Computed values

r2SCAN run on InGa2Sb3(110) surface (#36), 8.6 Å slab finished: electron affinity (EA) = 3.73 eV
PBEsol run on AlVO4 (#227) finished: mean atomic volume = 11.0 A^3/atom
LDA run on Ni2AuSn4 (#166), cadmium dopant on a gold site (CdAu), 1 of 4 replaced (remark: doubtful: it includes the strain energy of another functional's geometry) finished: substitution energy = 0.67 eV
PBEsol run on La2PtSi (#11) finished: transverse sound velocity vt of the polycrystalline aggregate = 1.501 km s⁻¹, Debye temperature derived from elastic moduli = 173.2 K
PBEsol run on LaScZn2 (#123) finished: bulk modulus K = 65 GPa
r2SCAN run on CaLaPd5As2 (#123), neutral interstitial palladium (Pd_i), 36-site supercell finished: electronic density of states near the Fermi level (within about 0.4 eV) = 0.353 states/eV per atom
r2SCAN run on Sc4C2F3 (#164), 2D slab, 1-layer slab finished: electronic density of states near the Fermi level (within about 0.2 eV) = 0.299 states/eV per atom
SevenNet-l3i5+D3(BJ) (machine-learned potential) run on In3GaAl4N8 (#156), neutral nitrogen vacancy (VN) (site 4 of 8), 48-atom simulation cell, with respect to the elemental phases finished: defect formation enthalpy ΔHf = 0.81 eV